Calculated properties

Task: estimate the r²SCAN+rVV10 result for Cr2PdTe6 (P-31m, No. 162) (+1% uniaxial deformation along [11-20], cell otherwise fixed).
Answer: density of states within about 0.2 eV of the Fermi level 0.387 states/eV per atom, spin polarisation near the Fermi level 20.44 %, largest spin moment on one atom 3.118 μB, energy relative to the unstrained cell 0.506 meV/atom and uniaxial stress, positive in tension 0.690 GPa